{"formula": "amorphous In-Ga-O with In:Ga = 1:1", "case": "O atom (bonded to 1 In and 2 Ga; 3.83 Å from the defect) at an O vacancy (charge +2; the missing O was bonded to 1 In and 3 Ga; nearest metals Ga at 2.2 Å, Ga at 2.3 Å, Ga at 2.3 Å, In at 2.7 Å and Ga at 3.0 Å)", "xc": "r²SCAN", "remark": "such values missed their lab check; a learned potential made the glass; the sign means little, as η is near 1", "oxygen-17 quadrupolar coupling C_Q [MHz]": 4.78, "electric field gradient asymmetry parameter": 0.90}
{"formula": "In-Ga-Zn oxide (amorphous, 1:4:1 metal atomic ratio)", "case": "O atom (bonded to 1 In and 2 Ga; 3.18 Å from the defect) at interstitial H (charge -1; as a hydroxyl; nearest metals Ga at 2.3 Å, Zn at 2.6 Å, Ga at 2.6 Å, In at 2.8 Å and Zn at 2.9 Å)", "xc": "HSE06 on r2SCAN geometries", "remark": "such values missed their lab check; a learned potential made the glass; metals trap two of the electrons, and in HSE06 such forms are almost never as stable as charge +1; includes a lasting rearrangement of the glass", "oxygen-17 quadrupolar coupling C_Q [MHz]": 5.23}
{"formula": "amorphous In-Ga-Zn oxide (In:Ga:Zn = 2:1:3)", "case": "O atom (bonded to 1 In and 3 Zn; 2.64 Å from the defect) at interstitial H (charge -1; as H on metal; nearest metals Ga at 1.6 Å, Zn at 1.9 Å, Zn at 3.1 Å, In at 3.2 Å and In at 3.3 Å)", "xc": "r²SCAN", "remark": "such values missed their lab check; a learned potential made the glass; usually not the lowest form at this charge; includes a lasting rearrangement of the glass", "oxygen-17 quadrupolar coupling C_Q [MHz]": -1.79, "electric field gradient asymmetry parameter": 0.50}
{"formula": "amorphous form of InGaZnO4", "case": "O atom (bonded to 1 In, 1 Ga and 1 Zn; to 2 Ga and 1 Zn without the defect; 2.79 Å from the defect) at interstitial H (charge +1; as a hydroxyl; nearest metals Ga at 2.3 Å, In at 2.5 Å, Zn at 2.5 Å, In at 2.8 Å and In at 3.4 Å)", "xc": "r²SCAN", "remark": "such values missed their lab check; a learned potential made the glass; includes a lasting rearrangement of the glass; the sign means little, as η is near 1", "oxygen-17 quadrupolar coupling C_Q [MHz]": 4.54, "electric field gradient asymmetry parameter": 0.96}